open-framework Si (Si24) [Cmcm]
functional: DFT-HSE06
calculated largest energy gap near the Fermi level: 1.139 eV
calculated energy separation between the highest filled and lowest empty states: 1.139 eV
experiment: band gap 1.3 eV (open-framework Si24, quasidirect)

RbZn4P3 [R-3m], neutral P vacancy (4-fold site), 32-atom cell
functional: HISS
calculated largest energy gap near the Fermi level: 0.385 eV
calculated energy separation between the highest filled and lowest empty states: 0.000 eV

Sb2Se2Te [R-3m]
functional: DFT (LDA)
calculated largest energy gap near the Fermi level: 0.370 eV
calculated energy separation between the highest filled and lowest empty states: 0.370 eV

monoclinic Ga2AlPSb2 [Cm]
functional: DD-RSH-CAM
calculated largest energy gap near the Fermi level: 1.167 eV
calculated energy separation between the highest filled and lowest empty states: 1.167 eV

AgAlSnSe4 [I-4]
functional: DFT (LDA)
calculated largest energy gap near the Fermi level: 1.049 eV
calculated energy separation between the highest filled and lowest empty states: 1.049 eV
experiment: AgAlSnSe4 (tetragonal): band gap 1.85 eV

triclinic KAuHgS2 [P-1], V_S× defect (site 1 of 2), supercell of 30 atoms
functional: DFT-HSE06
calculated largest energy gap near the Fermi level: 2.192 eV
calculated energy separation between the highest filled and lowest empty states: 2.192 eV

ZrRuI6 [P31m]
functional: DD-r2SCANH
calculated largest energy gap near the Fermi level: 2.708 eV
calculated energy separation between the highest filled and lowest empty states: 2.708 eV

hexagonal cesium magnesium iodide [P6_3/mmc], Br_I defect, 1 of 18 replaced
functional: DFT-PBEsol
calculated largest energy gap near the Fermi level: 3.095 eV
calculated energy separation between the highest filled and lowest empty states: 3.095 eV
experiment: undoped CsMgI3 (CsNiCl3 type, P63/mmc): band gap 4.8 eV (approximate value)

monoclinic LiSr2SiO4F [P2_1/m]
functional: GW (G0W0@HSE06)
calculated largest energy gap near the Fermi level: 7.953 eV
calculated energy separation between the highest filled and lowest empty states: 7.953 eV

monoclinic YTl2BiS4 [P2/m], Zr_Bi defect, 1 of 4 replaced
functional: DFT-HSE06
calculated largest energy gap near the Fermi level: 1.427 eV
calculated energy separation between the highest filled and lowest empty states: 0.000 eV

orthorhombic YCuPbS3 [Pnma]
functional: PBEsol0
calculated largest energy gap near the Fermi level: 3.119 eV
calculated energy separation between the highest filled and lowest empty states: 3.119 eV

trigonal HfZrTiS6 [P3m1], Se_S defect (site 6 of 6), 1 of 24 replaced
functional: MS1
calculated largest energy gap near the Fermi level: 0.796 eV
calculated energy separation between the highest filled and lowest empty states: 0.796 eV

rhombohedral Cd4ZnSTe4 [R3m], Se_Te defect (site 1 of 4), 1 of 16 replaced
functional: DD-r2SCANH
calculated largest energy gap near the Fermi level: 1.444 eV
calculated energy separation between the highest filled and lowest empty states: 1.444 eV

chalcopyrite zinc silicon nitride, Mg_Zn defect, 1 of 10 replaced
functional: DFT-r2SCAN
calculated largest energy gap near the Fermi level: 3.806 eV
calculated energy separation between the highest filled and lowest empty states: 3.806 eV

TlCr5Se8 [C2/m], neutral Se vacancy (site 4 of 4), 28-atom cell
functional: DFT-HSE06
calculated largest energy gap near the Fermi level: 0.487 eV
calculated energy separation between the highest filled and lowest empty states: 0.487 eV
net μ_spin per cell: 32 Bohr magnetons
largest single-site spin moment (m_max): 3.615 Bohr magnetons

triclinic vanadium pentoxide [P-1], Ca_V defect (5-fold site), 1 of 8 replaced
functional: rVV10
remark: doubtful: the moment doesn't fit the electron count, so bands are partly filled on this k-mesh
calculated largest energy gap near the Fermi level: 0.654 eV
calculated energy separation between the highest filled and lowest empty states: 0.000 eV
experiment: undoped V2O5 (Pmmn): band gap 2.2 eV (indirect)